DFT results

B3LYP-D4/C-PCM predicts that the second transition state in the aqueous cleavage of the B-O bond of B(OH)F-OSi(OH)3 (a cluster model of borosilicate glass) by F⁻ with NH4⁺ (3 further explicit waters, etchant at 1 mol/L, its parts already together, associative path; at this point: H transfer) has a B–O(leaving group) distance of 1.521 Å and a magnitude of the imaginary frequency ν‡ of 338 cm⁻¹. ωB97X-D3(BJ) gives an intermediate of the gas-phase ligand exchange Rh(acac)(cod) + BCl3 → Rh(cod)Cl + BCl2OC(CH3)(CHC(CH3)(O)) (singlet, with both the old and the new bonds; acac: acetylacetonate, cod: 1,5-cyclooctadiene) a separation of the boron and oxygen atoms between which the reaction forms a bond of 1.47 Å and a bond order (Mayer) of the B–O bond formed on going from reactants to products of 0.83.